Calculated properties

Si-terminated PtSi(011) (axes b < a < c) precovered with 3.8 CH3 per nm² with adsorbed atomic Cl, lateral cell area: 1.58 nm²
functional: rev-vdW-DF2
d_min(Cl–Si), adsorbate Cl to surface Si: 2.10 Å